We ran r2SCAN+rVV10 on the etch step (*N)2Si(OH)2 + H2O(g) → (*N)Si(OH)3 + *NH (H2O breaking the Si-N back bond; once the site has reacted with 1 H2O; the site also has a dative bond to *NH2) on β-Si$_3$N$_4$(0001) with surface group densities of 6.0 nm⁻² for OH and 6.0 nm⁻² for NH (cell area 1.50 nm²) (remark: the surface is metastable, as it has a lower form) and found that its transition-state shift in the cell's outward dipole moment, referenced to the surface before the step is 0.20 e Å. We ran r2SCAN+rVV10 on the etch step (*Si)(*SiH)2Si• + HBr(g) → (*Si)(*SiH)2SiBr + H(g) (the dangling bond taking Br from HBr) on Si(110), with one H on each top Si atom (1.25 nm² cell) and found that its change in supercell dipole along the outward surface normal, from the pre-reaction surface to the post-reaction surface free of gaseous products is -0.11 e Å. We ran r2SCAN+rVV10 on the reaction Mg-O-H* + Zr(NMe2)4 → Mg-O-Zr(NMe2)3* + HNMe2 (next cycle's ligand exchange; following O-H* + MgCp2 → O-Mg(C5H5)* + CpH and then O-Mg(C5H5)* + H2O → O-Mg(OH)* + CpH; the grafted Mg is bonded to two O and one OH of the surface) on α-cristobalite SiO$_2$(101) surface with 4.9 single silanol groups/nm² (cell area 1.63 nm²) (remark: the starting surface has a lower form) and found that its Δμ$_⊥$ per cell after the step vs. the surface before it (positive outward, any gas product removed) is 0.67 e Å. We ran r2SCAN+rVV10 on the etch step (*AsCl)(*Cl)GaCl2 → the surface without it + GaCl3(g) (GaCl3 leaving; once the site has reacted with 3 Cl2) on unpassivated GaAs(110) surface (cell area 1.35 nm²) and found that its change in supercell dipole along the outward surface normal, from the pre-reaction surface to the post-reaction surface free of gaseous products is 0.36 e Å. We ran r2SCAN+rVV10 on the etch step *NH2 + *NH → *N + NH3(g) (NH3 forming from NH2 and a neighbouring NH; once the site has reacted with 3 HBr) on unpassivated AlN(10$\bar{1}$0) surface (cell area 0.93 nm²) and found that its transition-state shift in the cell's outward dipole moment, referenced to the surface before the step is -0.04 e Å, its slab HOMO energy vs. vacuum after reaction, with any gas-phase product removed is -6.88 eV, its vacuum-referenced energy of the slab's lowest unoccupied state after reaction and desorption of any volatile product is -4.43 eV and its change in supercell dipole along the outward surface normal, from the pre-reaction surface to the post-reaction surface free of gaseous products is -0.22 e Å. We ran r2SCAN+rVV10 on the etch step *Cu + *OH + HBr(g) → *Cu-Br + H2O(g) (HBr turning OH into H2O; once the site has reacted with 1 HBr) on unpassivated Cu$_2$O(111) surface (cell area 1.24 nm²) (remark: the surface is metastable, as it has a lower form) and found that its change in supercell dipole along the outward surface normal, from the pre-reaction surface to the post-reaction surface free of gaseous products is -0.09 e Å. We ran r2SCAN+rVV10 on the reaction OH* + N2H4 → NHNH2* + H2O (surface group's replacement) on bixbyite-phase Y$_2$O$_3$(111) with a hydroxyl coverage of 3.1 bridging OH per nm² (cell area 1.94 nm²) and found that its Δμ$_⊥$ per cell after the step vs. the surface before it (positive outward, any gas product removed) is 0.13 e Å. When the etch step *La + *OH + HF(g) → *La-F + H2O(g) (HF turning OH into H2O) on hydroxylated hexagonal La2O3(0001), with 10.0 OH per nm² (cell area 1.20 nm²) is calculated with r2SCAN+rVV10 (remark: the saddle covers only a later part of the step; the surface has many forms, and lower ones may exist; the surface is metastable, as it has a lower form), the transition-state shift in the cell's outward dipole moment, referenced to the surface before the step is -0.23 e Å. When the etch step (*Ge)(*GeF)(*Si)SiF → (*Ge)(*Si)SiF2 + *Ge (F moving from its neighbour; once the site has reacted with 1 F2) on bare Si$_{0.5}$Ge$_{0.5}$(100) surface, buckled-dimer p(2×2) phase (cell area 1.22 nm²) is calculated with r2SCAN+rVV10 (remark: one random arrangement of the alloy), the transition-state shift in the cell's outward dipole moment, referenced to the surface before the step is 0.11 e Å, the partial atomic charge (Hirshfeld) of the reacting Si in the transition structure is 0.22 e, the partial atomic charge (Hirshfeld) of the reacting Ge in the transition structure is 0.15 e, the partial atomic charge (Hirshfeld) of the reacting F in the transition structure is -0.21 e and the Δμ$_⊥$ per cell (initial surface → adsorbed products, outward positive) is 0.20 e Å. We ran r2SCAN+rVV10 on the etch step COF2(g) → COF (on 1 Mg and 1 O) + F (on 2 Mg), with the surface's Mg-O parted (COF2 breaking its C-F bond) on unpassivated MgO(100) surface (cell area 1.41 nm²) (remark: the saddle covers only a later part of the step; the saddle may be that of another motion) and found that its transition-state shift in the cell's outward dipole moment, referenced to the surface before the step is -0.67 e Å. We ran r2SCAN+rVV10 on the etch step (*Si)3CF + HF(g) → (*Si)2CHF + *SiF (HF breaking the C-Si back bond) on F-covered 4H-SiC(000$\bar{1}$) with one adatom bound to each topmost C (cell area 0.98 nm²) (remark: on the hexagonally stacked one of this polytype's two terraces; other bonds change too) and found that its transition-state shift in the cell's outward dipole moment, referenced to the surface before the step is 0.04 e Å. When the reaction N-GaCl2* + NH3 → N-GaCl(NH2)* + HCl (co-reactant's ligand exchange; following N-H* + GaCl3 → N-GaCl2* + HCl; the grafted Ga is bonded to one N and one NH2 of the surface) on GaN(10$\bar{1}$0) terminated by Ga–NH$_2$ and N–H groups (one per surface Ga and N, respectively) (cell area 0.99 nm²) is calculated with r2SCAN+rVV10, the Δμ$_⊥$ per cell after the step vs. the surface before it (positive outward, any gas product removed) is 0.26 e Å. We ran r2SCAN+rVV10 on the etch step (*Ge)SiH2Cl + HF(g) + H2O(g) → *GeH + H2O(g) + SiH2ClF(g) (HF breaking the last Si-Ge back bond, with H2O as the proton's relay) on Ge(111), with one H on each top Ge atom (1.25 nm² cell) and found that its change in supercell dipole along the outward surface normal, from the pre-reaction surface to the post-reaction surface free of gaseous products is 0.09 e Å. We ran r2SCAN+rVV10 on the etch step *Ta + *OH + HI(g) → *Ta-I + H2O(g) (HI turning OH into H2O) on amorphous Ta2O5 with 4.7 OH per nm² (at a site with one Ta that starts bonded to O at 1.86, O at 1.90, O at 1.93, O at 1.97, O at 2.16 and O at 2.17 Å, 1.27 nm² cell) (remark: one patch of a glass that a learned potential made; the surface is metastable, as it has a lower form) and found that its change in supercell dipole along the outward surface normal, from the pre-reaction surface to the post-reaction surface free of gaseous products is -0.44 e Å.